Calculated properties

## Y₂ScGaN₄ (C2/m)
DFT-PBEsol results
hole mass (harmonic mean over directions): 0.477 m_e
shear modulus (Hill average): 91.41 GPa
Young's modulus (Hill average): 234.4 GPa
Poisson's ratio (Hill average): 0.282
longitudinal speed of sound in a polycrystal: 7.179 km/s

## InSbSe₂ (R3m)
r2SCAN+rVV10 results
hole mass (harmonic mean over directions): 0.172 m_e